La2MgAs2 (No. 127) / r2SCAN+rVV10 / mean Bader charge (La) 1.45 e / mean Bader charge (Mg) 0.82 e / mean Bader charge (As) -1.86 e
UGeSe (No. 139) / r2SCAN / mean Bader charge (U) 1.69 e / mean Bader charge (Ge) -0.60 e / mean Bader charge (Se) -1.10 e